Computed values

non-crystalline HfO2 with 6.7 surface OH groups per square nanometer, reaction O-H* + Hf(NEtMe)4 → O-Hf(NEtMe)3* + HNEtMe (Hf(NEtMe)4 = tetrakis(ethylmethylamido)hafnium) at a full inhibitor layer of bis(dimethylamino)dimethylsilane (bound by SiMe2(NMe2)2 + H* → SiC4H12N* + C2H7N; 1.7 per nm²), 1.19 nm² periodic slab, gas held at 10 Pa
functional: transition-state theory on rev-vdW-DF2//r2SCAN+rVV10
remark: not checked against measurements; a surface atom is drawn up, over an unknown barrier; an unconfirmed saddle; one patch of a glass that a learned potential made; with estimated vibrations
base-10 logarithm of the per-site net rate in s⁻¹ at 150 °C, assuming no competing reactions: -18.1
base-10 logarithm of the per-site net rate in s⁻¹ at 250 °C, assuming no competing reactions: -15.7
base-10 logarithm of the per-site net rate in s⁻¹ at 350 °C, assuming no competing reactions: -14.1

β-silicon carbide, Hf on the C site
functional: HSE06
distance between Hf and its nearest neighbor C in the +1 charge state: 2.26 angstrom
Hf dopant offset from the lattice site at q = +1: 1.15 angstrom
distance between Hf and its nearest neighbor Si in the 0 charge state: 2.34 angstrom
Hf dopant offset from the lattice site at q = 0: 1.03 angstrom

α-alumina (R-3c), pair made of C on the O site and an interstitial H atom, charge 0, spin 1/2, about C1 symmetry, nucleus: O with 4 Al at 1.84 to 2.04 Å, 2.59 Å from the atom with the most spin
functional: HSE06
oxygen-17 hyperfine interaction tensor eigenvalue closest to zero: -17.0 MHz
¹⁷O HFC principal value A_ii (second largest in magnitude): -17.1 MHz
largest-magnitude principal value of the ¹⁷O hyperfine tensor: -38.0 MHz
core contribution to the ¹⁷O Fermi contact term: 5.19 MHz

amorphous indium gallium zinc oxide with an atomic ratio of In:Ga:Zn = 1:2:1, In atom (neighbours O at 2.10, 2.21, 2.28 and 2.46 Å; nearest metal Ga at 2.87 Å; 2.55 Å from the defect) with the most spin in its sphere at an O vacancy holding one H (charge 0; as H on metal; the missing O was bonded to 1 In and 2 Ga; nearest metals Ga at 1.9 Å, In at 2.6 Å, Ga at 2.7 Å, In at 3.0 Å and In at 3.6 Å)
functional: LAK on r2SCAN geometries
remark: not checked against measurements; a learned potential made the glass; the isotropic part lacks core polarization; this form is never the stable one in HSE06
isotropic hyperfine parameter a for In-115: 7766 MHz
¹¹⁵In hyperfine coupling tensor principal component (smallest in magnitude): 7665 MHz
principal ¹¹⁵In hyperfine coupling constant of intermediate magnitude: 7679 MHz
¹¹⁵In A-tensor principal value (largest by absolute value): 7953 MHz

the gas-phase dissociative ionization e⁻ + Pt(CO)3(PH3) → Pt(CO)3⁺ + PH3 + 2 e⁻
functional: ωB97M-V//ωB97X-D3(BJ)
remark: not checked against measurements
minimum energy thermochemically required for the reaction at 0 K: 9.04 eV

dissociation of adsorbed CH3CNHCH3 into adsorbed CH3CNHCH2 and H on Ru(0001)
functional: RPBE//rev-vdW-DF2
remark: not checked against measurements
reaction energy with each species adsorbed separately: 0.17 eV

an N dangling bond (backed by two Si) near the interface of Si3N4 on Si(001), 0.1 Å into the amorphous Si3N4 from interface 2
functional: HSE06
remark: one site in one model; the glass itself may hold the carrier; this method missed its lab check
vertical charge transition level above the Si VBM (charge 0 → -1): 0.20 eV
lattice relaxation energy following the vertical 0 → -1 transition: 0.15 eV
vertical charge transition level above the Si VBM (charge -1 → 0): -0.01 eV
lattice relaxation energy following the vertical -1 → 0 transition: 0.07 eV
mass-weighted displacement ΔQ between charge states 0 and -1: 0.9 amu^½ Å

first transition state in the aqueous cleavage of the Hf-O bond of Hf(OH)3-OY(OH)2(H2O) (a cluster model of doped or mixed HfO2) by HF, 3 further explicit waters, etchant at 1 mol/L, a path on which the metal first binds the new group; at this point: Hf-F forms
functional: ωB97M-V/SMD//B3LYP-D4
Wiberg bond index of the Hf–O bond to the leaving group: 0.52
IAO partial charge of the central Hf: 1.76 e
q_IAO(leaving O): -0.82 e
Wiberg bond index of the forming Hf–F bond: 0.08

reaction MoCp(CO)2(NO)* + H* → Mo(CO)2(NO)* + CpH* on Mo(110)
functional: optB88-vdW//rev-vdW-DF2
remark: this method puts whole depositions too far uphill
reaction energy with each species adsorbed separately: 0.96 eV

coincidence interface of B20 CoSi(001) with two sheets of graphene, supercell with 4:15 surface unit cells, rotation angle 15°, in-plane strains in graphene of 0.8% and -3%
functional: r2SCAN+rVV10
remark: not checked against measurements; an idealized interface; the interface was relaxed in a higher electronic state; its electronic or magnetic state is unsure
W_sep, cleavage plane in CoSi behind its interfacial layer: 3.85 J/m²

the gas-phase ion-pair formation e⁻ + SFBr → SF⁺ + Br⁻ + e⁻
functional: r2SCAN-D4//ωB97X-D3(BJ)
remark: not checked against measurements
minimum energy thermochemically required for the reaction at 0 K: 9.08 eV

amorphous form of HfF4, reaction Hf* + 4 F* + 2 HCOOH(g) → Hf vacancy + HfF2(HCOO)2(g) + 2 HF(g) at a top Hf atom (originally bonded to 6 F), A = 1.39 nm² per surface cell
functional: RPBE//r2SCAN+rVV10
remark: r2SCAN+rVV10 missed its lab check on which materials etch; one site of one small amorphous model
overall reaction energy, normalised to the number of atoms removed: 1.50 eV

low-density non-crystalline InGaZnO4 (mass density 5.53 g/cm³), O atom (of a hydroxyl; neighbours In at 2.19 Å (which has 6 O), In at 2.20 Å (6 O), Zn at 2.27 Å (4 O); H at 0.981 Å; 0.98 Å from the defect) at interstitial H (charge +1; as a hydroxyl; nearest metals In at 2.6 Å, In at 2.6 Å, Zn at 2.8 Å, Ga at 3.0 Å and Ga at 3.0 Å)
functional: HSE06 on r2SCAN geometries
remark: such values missed their lab check; a learned potential made the glass
¹⁷O quadrupolar coupling constant C_Q: -5.51 MHz
asymmetry parameter η of the electric field gradient tensor: 0.54

amorphous-phase Ga2O3, O atom (bonded to 3 Ga; 3.06 Å from the defect) (the higher in coupling of 2 such) at an O vacancy (charge 0; the missing O was bonded to 3 Ga; nearest metals Ga at 1.6 Å, Ga at 1.6 Å, Ga at 1.9 Å, Ga at 3.4 Å and Ga at 3.5 Å)
functional: r²SCAN
remark: such values missed their lab check; a learned potential made the glass
¹⁷O quadrupolar coupling constant C_Q: 4.92 MHz
asymmetry parameter η of the electric field gradient tensor: 0.72

non-crystalline SiO2 carrying 4.1 OH per nm² of surface, C atom (in C4H12N, which has no bond to the surface; bonded to 3 H and C; 2.6 Å above the adsorbate-free surface's top heavy atom) of reacted HNEt2 (turned into C4H12N (with H from the slab, with no bond to the surface)), areal coverage of 0.69 per square nanometer
functional: r2SCAN ΔSCF on r2SCAN+rVV10 geometries
remark: not checked against measurements; one small patch, and a learned potential made the glass; the surface is metastable, as it has a lower form; other products may be lower
core-level C 1s binding-energy shift (relative to C bonded to 3 H and C in gaseous HNEt2): 0.77 eV
initial-state part of the C 1s shift (relative to C bonded to 3 H and C in gaseous HNEt2): 1.29 eV
final-state (screening) part of the C 1s shift (relative to C bonded to 3 H and C in gaseous HNEt2): -0.52 eV

Y2CdGe2 (P4/mbm), r2SCAN lattice parameters and atomic positions
functional: PBEsol + Boltzmann transport with a constant mean free path
remark: the same calculation in r2SCAN missed its lab check
n_H(295 K) from the magnitude of the mean Hall coefficient: 1.66 ×10²² cm⁻³
carrier Hall mobility normalised to a mean free path of 1 nm at 295 K: 1.30 cm2/V·s

NbBr3 adsorbed on Si-terminated NbSi2(10-12)
functional: rev-vdW-DF2
remark: this method missed its lab check on binding energies; the surface itself rearranges
adsorption Gibbs free energy ΔG_ads(T, p) at T = 200 °C and p = 10 Pa, harmonic approximation: -3.10 eV
adsorption Gibbs free energy ΔG_ads(T, p) at T = 300 °C and p = 10 Pa, harmonic approximation: -2.79 eV
adsorption Gibbs free energy ΔG_ads(T, p) at T = 400 °C and p = 10 Pa, harmonic approximation: -2.49 eV

nickel monoaluminide (Pm-3m), unsupported (110) film with a thickness of 0.61 nm, made, 3-atomic-layer-thick film
functional: r²SCAN
g(E_F), electronic density of states per atom at the Fermi level: 0.492 states/(eV atom)

gas-phase dissociative electron attachment e⁻ + AlH3(SMe2) → AlH2(SMe2) + H⁻
functional: PBE0-D3(BJ)//ωB97X-D3(BJ)
remark: not checked against measurements
minimum energy thermochemically required for the reaction at 0 K: 2.86 eV

zinc-blende ZnSe (F-43m), interstitial N atom
functional: HSE06
remark: a lower state may be missing; the host's gap may be too narrow; this method missed its lab check
E(+/0) - E_VBM: 0.66 eV
E_CBM - E(+/0): 1.77 eV
E(0/−) - E_VBM: 1.86 eV
E_CBM - E(0/−): 0.57 eV

reaction Pt(CH3)(Cp)* → Pt(CH3)* + (Cp)* on Si-terminated PtSi(011) (axes b < a < c)
functional: harmonic transition-state theory on r2SCAN+rVV10//rev-vdW-DF2
remark: the same calculation in rev-vdW-DF2 missed its lab check on barriers; the surface itself rearranges
log10 k_fwd (s⁻¹) at 200 °C: 9.1
log10 k_fwd (s⁻¹) at 300 °C: 10.0
log10 k_fwd (s⁻¹) at 400 °C: 10.7

Si(CH3)3(N(CH3)2)* on W(110)
functional: detailed balance with unit sticking on r2SCAN+rVV10//rev-vdW-DF2
remark: the same calculation in rev-vdW-DF2 missed its lab check on binding energies
common logarithm of the desorption rate coefficient k_des in s⁻¹ at 200 °C: 4.3
common logarithm of the desorption rate coefficient k_des in s⁻¹ at 300 °C: 6.8
common logarithm of the desorption rate coefficient k_des in s⁻¹ at 400 °C: 8.5

formation of the SiH2I⁺/Cl⁻ ion pair in electron collisions with free SiH2ClI molecules
functional: B2GP-PLYP-D3(BJ)//ωB97X-D3(BJ)
remark: not checked against measurements
minimum energy thermochemically required for the reaction at 0 K: 8.58 eV

aqueous-phase reaction in which the HO2⁻ anion oxidizes the Si-H bond of a SiH2(SiH3)-H cluster used to model silicon, multistep oxidation in 1 M etchant with 3 extra explicit solvent waters
functional: ωB97M-V/SMD//B3LYP-D4
remark: this method missed its lab check
electronic part (gas phase) of the Gibbs activation barrier at 25 °C: -24.1 kJ/mol
continuum solvation correction ΔΔG_solv to the free-energy barrier at 25 °C: 60.2 kJ/mol
zero-point correction to the Gibbs free energy barrier at 25 °C: 2.0 kJ/mol
ΔH_therm contribution to ΔG‡(25 °C): 1.0 kJ/mol
entropy correction (-TΔS) to the Gibbs activation energy at 25 °C: 45.6 kJ/mol

non-crystalline TiO2 with 4.1 surface OH groups per square nanometer, dicarbonyl(cyclopentadienyl)(ethyl)ruthenium adsorbed, 1.46 nm² periodic slab, gas held at 10 Pa
functional: transition-state theory on ωB97M-V//r2SCAN+rVV10
remark: not checked against measurements; one patch of a glass that a learned potential made
log10 of the equilibrium fractional coverage of the molecular (non-dissociated) precursor state at 250 °C, ignoring its reactions: -4.9

bare Rh(111), surface Rh atom (bonded to 9 Rh, and to Si of the adsorbate; 0.1 Å above the adsorbate-free surface's top heavy atom) beside reacted SiMe2Cl2 (split into C2H6ClSi (on Rh) and Cl (on Rh)), coverage 1.01 per nm²
functional: r2SCAN ΔSCF on r2SCAN+rVV10 geometries
remark: its lab check passed, but had no case like this; other products may be lower
Rh 3d5/2 BE (vs. E_F, one-point calibration to experiment): 307.11 eV
ΔBE(Rh 3d5/2) vs. the substrate peak: -0.11 eV
Rh 3d5/2 core-level shift excluding final-state screening, relative to the same line of the substrate: -0.43 eV
final-state relaxation term in BE(Rh 3d5/2) − BE(substrate Rh 3d5/2): 0.32 eV

Al0.67Sc0.33N, layered hexagonal, buckling suppressed by constraint, B dopant on 16.7% of cation sites, lattice-matched in plane to wurtzite (0001), biaxially strained by -1%, one SQS supercell (Al24Sc16B8N48)
functional: HSE06 on r2SCAN+rVV10 geometries
remark: not checked against measurements
top of the valence band relative to that in the wurtzite film after aligning at the anion sites: 0.51 eV
E_CBM − E_CBM(wurtzite film), aligned at the anions: -0.20 eV

Hf(NH)Cl3* → Hf(HCl)NCl2* on Hf/N-terminated HfN(100)
functional: RPBE//rev-vdW-DF2
remark: this method puts whole depositions too far uphill
reaction energy with each species adsorbed separately: 3.08 eV

one Ta atom on free-standing monolayer h-BN with a four-atom hole (one N and its three neighbours), where it lands
functional: r2SCAN+rVV10
remark: this method missed its lab check
distance of the atom from the monolayer mid-plane: 0.00 angstrom

amorphous indium gallium zinc oxide with an atomic ratio of In:Ga:Zn = 5:1:6, In atom (bonded to 4 O at 1.99 to 2.09 Å), quenched structure 3, no defects
functional: r2SCAN with semicore states
remark: such values missed their lab check, which had only other elements; a learned potential made the glass
C_Q(¹¹⁵In): 347 MHz

the reaction CH3C(C)O* → CH3CO* + C* on Ir(111)
functional: rev-vdW-DF2
d(C–C) at the saddle point for the bond being cleaved: 1.96 angstrom
modulus of the imaginary harmonic frequency of the transition structure on a rigid slab: 340 cm^-1
q_ads(TS), net Bader charge: -0.61 e
ZPE(TS) − ZPE(reactant state): -0.04 eV

isolated neutral F–La atom pair, lowest-energy electronic solution found
functional: scalar-relativistic r2SCAN
highest occupied orbital eigenvalue ε_H at 0.2 Å: -3.17 eV
highest occupied orbital eigenvalue ε_H at 0.25 Å: -3.49 eV
highest occupied orbital eigenvalue ε_H at 0.3 Å: -2.90 eV
highest occupied orbital eigenvalue ε_H at 0.4 Å: -2.40 eV
highest occupied orbital eigenvalue ε_H at 0.45 Å: -3.22 eV
highest occupied orbital eigenvalue ε_H at 0.5 Å: -3.00 eV